With HSE06, we obtain for TiTaWAl in P4mm (remark: doubtful: it includes the strain energy of another functional's geometry) a formation energy of -0.26 eV/atom.
Calculations on tetragonal ScPtLi2 in P4/mmm (at p = 10 GPa) with PBEsol yield a density of states within about 0.2 eV of the Fermi level of 0.545 states/eV per atom and a mean Fermi velocity of 4.375 10⁵ m/s.
Calculations on orthorhombic HfSi2GeO8 in Cmm2 with PBEsol yield a bulk modulus of 248 GPa.
With HSE06, we obtain for trigonal VWSi2C4 in P3m1 (keeping the HfWSi2C4 lattice) a lowest optical phonon at the zone centre (negative if imaginary) of 85.74 cm⁻¹.